First-principles data

Within GGA-PBEsol, a (001) film of Sr2VO4 (about 13 Å thick) is found to have a density of states within about 0.2 eV of the Fermi energy of 0.357 states/eV per atom, an electron spin polarization in an energy window around E_F of 83.68 % and a largest on-site spin moment of 0.692 μB.
A (111) slab of Th3Y (Pm-3m) (5.7 Å film) was studied in r²SCAN (remark: doubtful), where its density of states within about 0.2 eV of the Fermi energy equals 1.454 states/eV per atom.